DFT results

AlCdSiN₃ (#4) was studied in PET-MAD-S 1.6 (machine-learned potential) (remark: without LO-TO splitting), where its top zone-centre optical mode equals 891 cm-1. HgPb₄S₃Se₂ (#107) was studied in PBEsol (remark: without LO-TO splitting), where its top zone-centre optical mode equals 196 cm-1.